Calculated properties

PBE0 gives Ge2TeSe (R3m) (-1% biaxial strain parallel to (0001)) a computed min. direct gap of 1.079 eV.
DFT (PBEsol) predicts that Zn5S2Se2Te (R3m) (under biaxial strain of +1.6% in the (0001) plane, other dimensions fixed) has a computed min. direct gap of 0.337 eV.